Calculated properties

4H-SiC, Si_C-Mg_Si associate, on the hexagonal site of Si and the quasi-cubic site of C, net spin 2 μB at charge +2 and 1 μB at charge +1, in a metastable form at charge +2 | DFT (r2SCAN) (remark: it has rearranged away from the named sites; one charge is never the lowest (negative U)) | configuration-coordinate difference ΔQ between the q = +2 and q = +1 equilibrium geometries 2.39 amu^½ Å | maximum ionic displacement between the +2 and +1 charge states 0.33 Å
alpha-Al2O3 (R-3c), Te on O's site, net spin 0 μB at charge +6 and 1 μB at charge +5 | DD-r²SCAN (remark: it has rearranged away from the named sites; the same atoms are lower as another defect; an unsure charge correction) | configuration-coordinate difference ΔQ between the q = +6 and q = +5 equilibrium geometries 4.84 amu^½ Å | maximum ionic displacement between the +6 and +5 charge states 0.36 Å
diamond cubic Si (Fd-3m), Au on Si's site next to interstitial Si, net spin 0 μB at charge +1 and 1 μB at charge 0 | hybrid DFT (HSE06) (remark: it has rearranged away from the named sites; one charge is never the lowest (negative U)) | configuration-coordinate difference ΔQ between the q = +1 and q = 0 equilibrium geometries 16.42 amu^½ Å | maximum ionic displacement between the +1 and 0 charge states 1.14 Å
beta-Si3N4 (P63/m), Si_N-Al_Si associate, on the N site with 3 Si neighbours at a mean 1.73 Å, net spin 0 μB at charge 0 and 1 μB at charge -1, in a metastable form at charge -1 | HISS (remark: one charge is never the lowest (negative U); the pair isn't bound at some charges) | configuration-coordinate difference ΔQ between the q = 0 and q = -1 equilibrium geometries 3.60 amu^½ Å | maximum ionic displacement between the 0 and -1 charge states 0.58 Å
wurtzite GaN (P63mc), Al on Ga's site next to interstitial H, net spin 1 μB at charge 0 and 0 μB at charge -1 | DD-r²SCAN (remark: one charge is never the lowest (negative U); the pair isn't bound at some charges) | configuration-coordinate difference ΔQ between the q = 0 and q = -1 equilibrium geometries 2.04 amu^½ Å | maximum ionic displacement between the 0 and -1 charge states 0.23 Å
wurtzite AlN (P63mc), Na on Al's site, net spin 2 μB at charge +2 and 3 μB at charge +1 | DFT (r2SCAN) (remark: the spin is unsure; may be a broken-symmetry spin state; one charge would lose its carrier to a band) | configuration-coordinate difference ΔQ between the q = +2 and q = +1 equilibrium geometries 0.61 amu^½ Å | maximum ionic displacement between the +2 and +1 charge states 0.05 Å
monoclinic HfO2, Vac_O-W_Hf associate, on the O site with 3 Hf neighbours at a mean 2.08 Å, net spin 2 μB at charge 0 and 3 μB at charge -1, in a metastable form at charge 0 | DFT (r2SCAN) | configuration-coordinate difference ΔQ between the q = 0 and q = -1 equilibrium geometries 2.14 amu^½ Å | maximum ionic displacement between the 0 and -1 charge states 0.15 Å
alpha-quartz SiO2, Vac_O-Al_Si associate, net spin 0 μB at charge +1 and 1 μB at charge 0, in a metastable form at charge +1 | hybrid DFT (HSE06) (remark: it has rearranged away from the named sites; one charge is never the lowest (negative U)) | configuration-coordinate difference ΔQ between the q = +1 and q = 0 equilibrium geometries 9.30 amu^½ Å | maximum ionic displacement between the +1 and 0 charge states 1.18 Å